compound	case	method	remark	result
antiparallel bilayer of CdI2-type ZnBr2 on SnS2 sliding from AbC AcB to AbC BaC stacking	stacking notation starts at the bottom, capitals mark anions, common in-plane lattice imposed on the layers	r2SCAN+rVV10	not checked against measurements	sliding energy barrier from AbC AcB stacking 12.99 meV per unit cell; area-normalised sliding barrier from the AbC AcB stacking 1.107 meV/Å^2; sliding energy barrier from AbC BaC stacking 12.26 meV per unit cell
a bilayer of α-In2Se3-type In2S3 (fourfold side up) on α-In2Se3-type In2S3 (fourfold side down) sliding from AbBcA BaCcB to AbBcA CbAaC stacking	under a vertical pressure of 1 GPa, sites lettered from the bottom, anions in capitals	rev-vdW-DF2	not checked against measurements; a layer's own planes slip at some shifts, so it may keep its form only by symmetry; this method probably binds layers somewhat too strongly; a change to the β form may be easier than sliding	E_barrier for interlayer sliding 33.95 meV per unit cell; lateral sliding barrier divided by the in-plane cell area 2.590 meV/Å^2